DFT results

zirconium vanadium gold nitride Zr2VAuN (P4/mmm, no. 123)
functional: r2SCAN
formation energy from the elements: -1.0 eV per atom